r²SCAN gives titanium diarsenide (space group Pnnm, no. 58) (r²SCAN geometry, c < a < b setting) a v_F (Fermi-surface average) of 3.62 ×10⁵ m/s.
r²SCAN gives CaCoSi (space group P4/nmm, no. 129) (geometry optimized at the r²SCAN level) (remark: without dispersion, so weakly bound layers or chains may lie too far apart) a v_F (Fermi-surface average) of 4.94 ×10⁵ m/s.
HSE06 gives LaRu3B2 (space group P6/mmm) (r2SCAN structure) a v_F (Fermi-surface average) of 5.16 ×10⁵ m/s.
r2SCAN + spin-orbit coupling gives Mn5Si3-type Zr5Si3 (space group P63/mcm) (r2SCAN structure) a v_F (Fermi-surface average) of 4.14 ×10⁵ m/s.
HSE06 gives Nb3Te (space group Pm-3n) (r2SCAN structure) a v_F (Fermi-surface average) of 6.28 ×10⁵ m/s.
PBEsol gives Sc3TlB (space group Pm-3m, no. 221) (geometry optimized at the r²SCAN level) a v_F (Fermi-surface average) of 2.58 ×10⁵ m/s.
r2SCAN + spin-orbit coupling gives LuPd2Sn (space group Fm-3m) (r2SCAN structure) a v_F (Fermi-surface average) of 6.65 ×10⁵ m/s.
r2SCAN + spin-orbit coupling predicts that BaPd4B (space group Pnma, no. 62) (at the r2SCAN equilibrium geometry, lattice constants ordered b < a < c) has a v_F (Fermi-surface average) of 4.87 ×10⁵ m/s.
r2SCAN + spin-orbit coupling gives TaRuB (space group Pmma, no. 51) (r2SCAN-relaxed structure, b < c < a) a v_F (Fermi-surface average) of 3.52 ×10⁵ m/s.
HSE06 predicts that Ca2InN (space group Cmcm) (r2SCAN structure, axes a < c < b) has a v_F (Fermi-surface average) of 5.70 ×10⁵ m/s.
LAK predicts that BaCu2Sb2 (space group P4/nmm, no. 129) (geometry optimized at the r²SCAN level) has a v_F (Fermi-surface average) of 8.45 ×10⁵ m/s.
r2SCAN + spin-orbit coupling gives LaNiPO (space group P4/nmm, no. 129) (geometry optimized at the r²SCAN level) a v_F (Fermi-surface average) of 5.51 ×10⁵ m/s.